Computed values

Formula	Space group	Case	Theory	Remark	HOMO position above bulk E_v, bulk bandgap 0.77 eV [eV]	Lowest empty electronic level referenced to the bulk E_v (E_g,bulk = 0.77 eV) [eV]
cubic elemental silicon	No. 227	vacancy-type Frank partial dislocation, Burgers vector 1/3⟨111⟩, line along ⟨110⟩, fault plane (111), core structure: 5/7 ring, with every atom fourfold, dipole array with cores 16 Å apart	DFT-r2SCAN	the same calculation in HSE06 missed its lab check	0.15	0.54